{"formula": "In5PAs4", "sg": "I-4m2", "xc": "DFT (PBEsol)", "elastic constant C44 [GPa]": 36.37, "Poisson's ratio (Hill average)": 0.295, "Vickers hardness (empirical estimate) [GPa]": 4.132, "longitudinal speed of sound in a polycrystal [km/s]": 4.160, "transverse speed of sound in a polycrystal [km/s]": 2.243, "elastic Debye temperature [K]": 246.6}
{"formula": "Sc2InAlN4", "sg": "#166", "xc": "PET-OMat-S+D3(BJ) (machine-learned potential)", "elastic constant C44 [GPa]": 103.8, "Poisson's ratio (Hill average)": 0.251, "longitudinal speed of sound in a polycrystal [km/s]": 8.123, "transverse speed of sound in a polycrystal [km/s]": 4.681, "elastic Debye temperature [K]": 699.1}
{"formula": "CrO", "sg": "P42/mmc", "xc": "r2SCAN+SOC", "remark": "not the ground state", "calculated band gap [eV]": 0.00}
{"formula": "ZrVB4", "sg": "#71", "case": "constrained to the TaVB4 lattice", "xc": "r2SCAN+SOC", "density of states within about 0.2 eV of the Fermi level [states/eV per atom]": 0.307}
{"formula": "InGa5Bi6", "sg": "P3m1", "case": "-3% biaxial strain in the (0001) plane", "xc": "BEEF-vdW", "remark": "doubtful", "energy relative to the unstrained cell [meV/atom]": 14.80}
{"formula": "KHCl2", "sg": "#15", "xc": "rMGGAC", "mean electron effective mass [electron masses]": 0.50}
{"formula": "TiTa2Si2C5", "sg": "#156", "xc": "PET-MAD-S 1.6 (machine-learned potential)", "formation energy [eV per atom]": -0.21}
{"formula": "BaHgZn2Ga", "sg": "#44", "case": "pressure: 2 GPa", "xc": "r2SCAN meta-GGA", "volume [Å³ per atom]": 22.6}
{"formula": "CrB-type CaSi", "case": "uniaxial strain ∥ [100]: -2%", "xc": "r2SCAN meta-GGA", "calculated band gap [eV]": 0.00}
{"formula": "Al2CTe", "sg": "#115", "xc": "MACE-MPA-0 (machine-learned potential)", "remark": "doubtful: it relaxed to a cell whose proportions differ from the given one's by over 8%", "elastic constant C44 [GPa]": 26.55, "Poisson's ratio (Hill average)": 0.383, "longitudinal speed of sound in a polycrystal [km/s]": 5.191, "transverse speed of sound in a polycrystal [km/s]": 2.258, "elastic Debye temperature [K]": 285.8}
{"formula": "Bi2In2S5O", "sg": "#1", "case": "-1.5% (010) biaxial strain", "xc": "r2SCAN meta-GGA", "calculated smallest direct gap [eV]": 2.020}
{"formula": "ZrAgZn2", "sg": "F-43m", "xc": "HISS", "bulk modulus [GPa]": 112}
{"formula": "HfRu2B2", "sg": "#139", "xc": "HSE06 hybrid DFT", "lowest optical phonon at the zone centre (negative if imaginary) [cm⁻¹]": 94.69}
{"formula": "K2InCoO4", "sg": "Cm", "xc": "HSE06 hybrid DFT", "formation energy [eV per atom]": -1.35}
{"formula": "MgCdZn2O4", "sg": "Pmm2", "xc": "DFT (PBEsol)", "volume [Å³ per atom]": 12.7}
{"formula": "Mg2Zn2STe3", "sg": "#8", "xc": "vdW-DF3-opt2", "calculated band gap [eV]": 1.03}
{"formula": "Cd3ZnO4", "sg": "Pm", "xc": "r2SCAN meta-GGA", "mean distance from the Cd site to its 4 nearest neighbours [Å]": 2.190}
{"formula": "L12 Ni3Co", "case": "+2.4% (001) biaxial strain", "xc": "HSE06 hybrid DFT", "remark": "doubtful: the cells may be in different spin or electronic states, so their differences needn't come from the stated change", "net magnetic moment [μB per atom]": 1.20, "experimental value": "unstrained Co0.25Ni0.75 (alloy, fcc, Fm-3m): saturation moment per atom = 0.876 μB (298 K)"}
{"formula": "LaRh2Zn3", "sg": "#191", "xc": "r2SCAN meta-GGA", "formation energy [eV per atom]": -0.57}
{"formula": "Pt5Al3", "sg": "#65", "xc": "DFT (PBEsol)", "elastic Debye temperature [K]": 320.6}
{"formula": "Rh2PtCu3", "sg": "#6", "xc": "DFT (PBEsol)", "density of states within about 0.4 eV of the Fermi level [states/eV per atom]": 1.109}
{"formula": "HgZn3S3Te", "sg": "#160", "case": "uniaxial strain ∥ [1-100]: -1.6%", "xc": "PET-MAD-S 1.6+D3(BJ) (machine-learned potential)", "lowest optical phonon at the zone centre (negative if imaginary) [cm⁻¹]": 13.98}
{"formula": "CaGa2Te4", "sg": "#111", "xc": "DFT-LDA", "remark": "doubtful", "hole mass (harmonic mean over directions) [m_e]": 0.872}
{"formula": "CuAlSe2", "sg": "#84", "xc": "DFT (PBEsol)", "shear modulus (Hill average) [GPa]": 6.32, "Young's modulus (Hill average) [GPa]": 16.44, "elastic constant C11 [GPa]": 19.87, "elastic constant C12 [GPa]": 12.01, "elastic constant C13 [GPa]": 3.50}